First-principles data

DFT (r2SCAN) run on double perovskite WCdBa2O6, Hg atom occupying a Cd lattice site, 1 in 4 finished: unit-cell parameter a = 8.388 Å, average bond length at the dopant site (6 nearest neighbors) = 2.290 Å, relative change in volume per atom = 0.898 %
DFT (r2SCAN) run on chalcopyrite cadmium germanium arsenide, Cr atom occupying a Ge lattice site, 25% Cr finished: unit-cell parameter a = 5.959 Å, lattice parameter c = 11.31 Å, average bond length at the dopant site (4 nearest neighbors) = 2.392 Å, relative change in volume per atom = -0.809 %
DFT (r2SCAN) run on CdZn2O3 (Cmc21) finished: unit-cell parameter a = 10.14 Å, unit-cell parameter b = 5.851 Å, lattice parameter c = 5.342 Å, crystal density = 6.100 g/cm^3, average nearest-neighbor distance = 2.010 Å, minimum distance between any two atoms = 1.969 Å
DFT (r2SCAN) run on antiferrodistortive strontium titanate, K atom occupying a Ti lattice site, 1 in 8 finished: unit-cell parameter a = 5.562 Å, lattice parameter c = 8.142 Å, average bond length at the dopant site (6 nearest neighbors) = 2.343 Å, relative change in volume per atom = 5.707 %
DFT (r2SCAN) run on Ga7P2As4Sb (R3m) finished: unit-cell parameter a = 4.010 Å, lattice parameter c = 68.85 Å
DFT-PBEsol run on C15 TiCo2 (Fd-3m), Fe substituting for Co, 1 in 16 finished: unit-cell parameter a = 6.555 Å, average bond length at the dopant site (6 nearest neighbors) = 2.305 Å, relative change in volume per atom = 0.090 %
r²SCAN+rVV10 run on CrSb3S8 (R-3m) finished: unit-cell parameter a = 7.240 Å, lattice parameter c = 17.63 Å, crystal density = 4.194 g/cm^3, average nearest-neighbor distance = 2.482 Å, mean spacing of neighbouring layers = 5.877 Å
DFT (r2SCAN) run on AlGa5As5Sb (Cm), Bi atom occupying a Sb lattice site, 1 in 4 finished: unit-cell parameter a = 7.042 Å, unit-cell parameter b = 12.22 Å, lattice parameter c = 7.045 Å, average bond length at the dopant site (4 nearest neighbors) = 2.663 Å, relative change in volume per atom = 0.392 %